r2SCAN meta-GGA predicts that Mn5Co2 (R-3m) has a mean Bader basin volume (Mn) of 12.4 Å³ and a mean Bader basin volume (Co) of 13.7 Å³.
As measured, Ra(IO3)2 (phase not stated) has a formation enthalpy of -245.4 kcal/mol, or -1.182 eV/atom (single crystal, 298 K). r2SCAN meta-GGA predicts that Ra(IO3)2 (C2/c) has an energy above hull of 0.0 meV/atom, a cohesive energy of 3.45 eV/atom, a density of 5.46 g/cm³ and a formation energy with spin-orbit coupling of -1.096 eV/atom.
r²SCAN+rVV10 gives lithium cerium europium selenide (LiCeEuSe3) (Cmcm) a mean Bader basin volume (Li) of 3.4 Å³, a mean Bader basin volume (Ce) of 21.0 Å³, a mean Bader basin volume (Eu) of 21.6 Å³ and a mean Bader basin volume (Se) of 36.2 Å³.
r2SCAN meta-GGA gives intermetallic Li17Ag3Sn6 (P31m) a colour CIELAB (L*) of 71, a colour CIELAB (a*) of 3, a colour CIELAB (b*) of -2 and a colour CIELAB (C*) of 4.